Q: What does MACE-MPA-0 (machine-learned potential) give for neutral V<sub>Si</sub> in CaRhSiN (No. 129) (32-atom cell, chemical potentials of the pure elements)?
A: The formation energy is 5.0 eV.

Task: estimate the r2SCAN+D3(BJ) result for Te<sub>I</sub> (site 2 of 2) in a sheet of Bi<sub>2</sub>SSeI<sub>2</sub> (1 of 12 replaced).
Answer: M<sub>tot</sub> per cell 1 Bohr magnetons and largest atomic spin magnetic moment 0.392 Bohr magnetons

Q: What does DFT-r2SCAN give for the (11-20) surface of TlPtAsO6 (P312) (7.6 Å film)?
A: The surface energy γ is 1.5 J/m2.

Task: estimate the r2SCAN+SOC result for Cd substituting for Al (next to 2 As and 2 Sb) in GaAl3As3Sb (Amm2) (1 in 12).
Answer: calculated energy gap between occupied and unoccupied states 0.000 eV

Task: estimate the DFT-PBEsol result for a sheet of HfNbSn<sub>2</sub>S<sub>8</sub>.
Answer: D(E) averaged from about 0.4 eV below to about 0.4 eV above E<sub>F</sub> 0.257 states/eV per atom

Task: estimate the DFT-PBEsol result for V<sub>8</sub>Pt (No. 139) (remark: without LO-TO splitting).
Answer: highest Γ-point phonon frequency 344 cm-1

Task: estimate the DFT-PBEsol result for Ti<sub>Sc</sub> in ScZrCoGe<sub>2</sub> (No. 12) (16.7% Ti-doped).
Answer: D(E) averaged from about 0.4 eV below to about 0.4 eV above E<sub>F</sub> 0.628 states/eV per atom

Task: estimate the DFT-PBEsol result for the (101) surface plane of Mo<sub>4</sub>BSi (No. 124) (9.2-Å-thick slab).
Answer: D(E) averaged from about 0.2 eV below to about 0.2 eV above E<sub>F</sub> 0.641 states/eV per atom

Q: What does DFT (LDA) give for the (100) surface plane of GeSiC (No. 109) (10.0-Å-thick slab) (remark: doubtful: it includes the strain energy of another functional's geometry)?
A: The surface energy γ is 1.4 J/m2.

Task: estimate the DFT-HSE06 result for Pt<sub>2</sub>Co<sub>5</sub>Cu (No. 65) (remark: doubtful: it relaxed to a cell whose proportions differ from the given one's by over 8%).
Answer: calculated energy band gap 0.0 eV

Q: What does DFT-r2SCAN give for Ca<sub>Sr</sub> in Sr<sub>2</sub>Pd<sub>3</sub> (No. 15) (1 of 12 replaced)?
A: The D(E) averaged from about 0.4 eV below to about 0.4 eV above E<sub>F</sub> is 0.285 states/eV per atom.

Q: What does SevenNet-l3i5 (machine-learned potential) give for Pb<sub>Nb</sub> in NbMoN (No. 156) (1 of 9 replaced)?
A: The energy of substitution is 1.9 eV.

Q: What does DFT-HSE06 give for Au<sub>2</sub>MgSiS<sub>3</sub>Se (No. 8)?
A: The lattice parameter a is 7.951 Å, the cell parameter along the b axis is 7.857 Å, the length of lattice vector c is 6.953 Å, the theoretical density is 5.738 g cm⁻³, the average nearest-neighbor distance is 2.250 Å and the average distance from Si to its 4 nearest neighbors is 2.177 Å.

Task: estimate the MS0 result for Ti17AlS18 (R3m).
Answer: D(E) averaged from about 0.4 eV below to about 0.4 eV above E<sub>F</sub> 0.293 states/eV per atom

Task: estimate the DFT-PBEsol result for Fe<sub>4</sub>CoNi<sub>11</sub> (No. 123).
Answer: formation enthalpy -0.1 eV atom⁻¹

Task: estimate the MACE-MPA-0 (machine-learned potential) result for Li<sub>Pd</sub> (14-fold site) in Sc<sub>4</sub>IrPd<sub>3</sub> (No. 123) (1 of 12 replaced).
Answer: energy of substitution 1.7 eV

Q: What does r2SCAN+rVV10 give for Co<sub>3</sub>Ga<sub>4</sub> (No. 166)?
A: The D(E) averaged from about 0.2 eV below to about 0.2 eV above E<sub>F</sub> is 0.683 states/eV per atom.

Q: What does DFT-r2SCAN give for W<sub>2</sub>Ru<sub>4</sub>IrPt (No. 38)?
A: The average distance from Pt to its 12 nearest neighbors is 2.729 Å.

Q: What does DFT-HSE06 give for ScHf<sub>2</sub>B<sub>6</sub> (No. 162)?
A: The D(E) averaged from about 0.4 eV below to about 0.4 eV above E<sub>F</sub> is 0.126 states/eV per atom.

Q: What does HSE12 give for the (001) surface plane of NbNiB<sub>2</sub> (No. 62) (8.1-Å-thick slab)?
A: The D(E) averaged from about 0.2 eV below to about 0.2 eV above E<sub>F</sub> is 0.377 states/eV per atom.

Q: What does DFT-HSE06 give for the (11-20) surface plane of Co<sub>5</sub>Cu (No. 187) (7.4-Å-thick slab)?
A: The calculated energy band gap is 0.0 eV.

Q: What does DFT (LDA) give for a neutral Ag-on-La antisite in MgLaAgSi2 (I-4m2) (25-atom cell, from the pure elements) (remark: doubtful: it includes the strain energy of another functional's geometry)?
A: The formation energy is 3.6 eV.

Q: What does DFT-r2SCAN give for the (101) surface of HgGa2Po4 (I-42m) (5.5 Å film)?
A: The calculated lowest direct bandgap is 1.339 eV.

Task: estimate the DFT-r2SCAN result for Au<sub>Cu</sub> in Ba<sub>2</sub>Sr<sub>2</sub>Cu (No. 123) (12.5% Au-doped).
Answer: lattice parameter a 6.278 Å, length of lattice vector c 6.407 Å, average distance from the dopant site to its 6 nearest neighbors 3.174 Å and volume change per atom 0.210 %

Task: estimate the DFT-PBEsol result for neutral V<sub>Cd</sub> (site 1 of 2) in Mg<sub>3</sub>Cd<sub>2</sub>HgTe<sub>6</sub> (No. 8) (cell size N<sub>atoms</sub> = 36).
Answer: calculated max. energy gap near E<sub>F</sub> 1.044 eV and calculated energy gap between occupied and unoccupied states 0.000 eV

Q: What does DFT-r2SCAN give for neutral V<sub>N</sub> (next to 3 Nb, 2 Ta and 1 Ti) in Ti<sub>3</sub>Ta<sub>2</sub>Nb<sub>2</sub>N<sub>7</sub> (No. 8) (42-atom cell, chemical potentials of the pure elements)?
A: The formation energy is 4.1 eV.

Task: estimate the HSE12 result for the (010) surface of YIr2B2 (Fddd) (6.9 Å film).
Answer: calculated energy band gap 0.0 eV

Q: What does DFT-HSE06 give for ordered NbAs<sub>0.125</sub>P<sub>0.875</sub> (No. 38)?
A: The D(E) averaged from about 0.4 eV below to about 0.4 eV above E<sub>F</sub> is 0.155 states/eV per atom.

Q: What does r2SCAN+SOC give for the (001) surface plane of Pd<sub>2</sub>Ag<sub>5</sub> (No. 15) (7.3-Å-thick slab)?
A: The work function is 4.3 eV.

Task: estimate the SevenNet-0 (machine-learned potential) result for the (100) surface plane of MnAuAg (No. 107) (8.3-Å-thick slab).
Answer: surface energy γ 1.1 J/m2

Task: estimate the vdW-DF-C09 result for a sheet of MgMoF<sub>6</sub> (No. 12) (2-layer).
Answer: energy of cleavage 0.4 J/m2

Q: What does DFT-PBEsol give for the (001) surface plane of Sn<sub>2</sub>HgBi<sub>2</sub> (No. 2) (17.2-Å-thick slab)?
A: The work function is 4.1 eV.